Calculated properties

[RPBE] barium titanate (P4mm), tetragonal perovskite structure, in tension along [001], other stresses relaxed (remark: in r2SCAN the structure is unstable, or nearly so, even before it's strained): true tensile stress (at 10% tensile strain) = 0.92 GPa, true tensile stress (at 12.5% tensile strain) = 1.32 GPa, true tensile stress (at 15% tensile strain) = 1.83 GPa, true tensile stress (at 17.5% tensile strain) = 2.58 GPa, true tensile stress (at 20% tensile strain) = 3.45 GPa, true tensile stress (at 22.5% tensile strain) = 4.50 GPa
[PBEsol ΔSCF on r2SCAN geometries] m-HfO₂(010) with TiN(001) top and bottom electrodes and 3.7 additional O atoms per nm², O atom (bonded to 1 Mg at 1.96 Å and 2 Hf at 1.96 to 2.06 Å; bonded to the added Mg; 4.2 Å into the monoclinic HfO2(010) from the electrode's outer plane) at Mg on Hf's site (3.2 Å into the monoclinic HfO2(010) from the electrode's outer plane) in a stack (remark: atoms' shifts narrowly missed their lab check; one small model of the interface): core-level O 1s binding-energy shift (relative to the same atom without the defect) = -0.45 eV, initial-state part of the O 1s shift (relative to the same atom without the defect) = -0.57 eV, final-state (screening) part of the O 1s shift (relative to the same atom without the defect) = 0.12 eV
[r2SCAN on r2SCAN+rVV10 geometries] CoSi₂(111) (bare, Si-Co-Si termination), C atom (in C2H5Al; bonded to 2 H, C and Al) of reacted AlEt3 (split into C2H5Al (on Co and Si) and 2 × C2H5 (on Si)), coverage 0.91 per nm² (remark: other products may be lower): Bader charge of C (ground state) = -0.62 e, Bader charge of C (with the core hole, counting its charge) = -1.31 e, adsorbate's gain of Bader electrons with the core hole (which overstates the charge transfer) = 0.54
[RPBE//r2SCAN+rVV10] RuAl(110) with 4.0 Br per nm² on its terrace, etch step *AlBr2 + *Br → AlBr3(g) (the Al is an adatom, and takes Br from the terrace), 1.00 nm² cell (remark: not checked against measurements; its electronic state is in doubt; r2SCAN+rVV10's magnetism here may be an artefact): reaction energy (to the separated products) = 1.04 eV, reaction energy (to the adsorbed products, before desorption) = 0.23 eV, desorption energy of the gaseous product = 0.80 eV, reaction energy (to the adsorbed product in its lowest form found) = -0.04 eV, desorption energy of the gaseous product (from its lowest adsorbed form found) = 1.08 eV
[HSE06 on r2SCAN geometries] a-In–Ga–Zn–O with cation ratio In:Ga:Zn = 2:1:2, O atom (bonded to 2 In and 2 Zn at 2.00 to 2.23 Å), defect-free, quenched sample 4 (remark: such values missed their lab check; a learned potential made the glass): quadrupole coupling C_Q of ¹⁷O = 4.69 MHz
[ωB97M(2)//PBE0-D3(BJ)] gas-phase reaction Rh(Me-amd)3 + NH3 → Rh(NH2)(Me-amd)2 + HMe-amd, Me-amd: N,N'-dimethylacetamidinato (remark: not checked against measurements): reaction enthalpy at 298 K = 125.8 kJ/mol
[B2GP-PLYP-D3(BJ)//ωB97X-D3(BJ)] dissociative ionization of gas-phase HfOF by electron impact to give HfO⁺ + F + 2e⁻ (remark: not checked against measurements): thermochemical threshold energy at 0 K = 13.56 eV
[ωB97X-D3(BJ)] gaseous ZrOF2, name: difluorooxozirconium: harmonic wavenumber (mode 1 of 6 in ascending order) = 85 cm-1, harmonic wavenumber (mode 2 of 6 in ascending order) = 173 cm-1, harmonic wavenumber (mode 3 of 6 in ascending order) = 240 cm-1, harmonic wavenumber (mode 4 of 6 in ascending order) = 617 cm-1, harmonic wavenumber (mode 5 of 6 in ascending order) = 647 cm-1, harmonic wavenumber (mode 6 of 6 in ascending order) = 995 cm-1
[PBE0-D3(BJ)//ωB97X-D3(BJ)] the gas-phase dissociative ionization e⁻ + i-C3F7CN → i-C3F7⁺ + CN + 2 e⁻, parent molecule: heptafluoroisobutyronitrile: thermochemical threshold energy at 0 K = 14.72 eV
[r2SCAN] Zr at the Cu/SiO₂ coincidence phase boundary, (111) plane of Cu against the O-terminated (0001) plane of α-quartz SiO₂, substituting on the most open Cu site, one solute atom per 0.66 nm², matched at 4:1 surface cells, rotated by 0°, SiO2 strained by 2.8% and 2.8% (remark: not checked against measurements; an idealized interface, with no sites tried inside the SiO2; the solute relaxes over 1 Å off that site): segregation energy from a substitutional site in bulk Cu (negative if bound) = -4.36 eV
[CCSD(T)//PBE0-D3(BJ)] gas-phase reaction AlF3 → AlF2 + F (remark: not checked against measurements): bond dissociation enthalpy at 298 K = 647.5 kJ/mol
[CCSD(T)//PBE0-D3(BJ)] gas-phase reaction AlCl2(NiPr2) → AlCl2 + NiPr2 (remark: not checked against measurements): bond dissociation enthalpy at 298 K = 387.0 kJ/mol